RPBE on r²SCAN geometries gives vacancy-mediated migration of vanadium in cubic RuSi (ruthenium monosilicide) [#221] (substitutional on the Si site, paired with V_Si) (remark: not checked against measurements; activation energies built on it missed their lab check) a highest saddle-point energy for solute jumps, relative to the most stable solute–vacancy pair of 3.56 eV.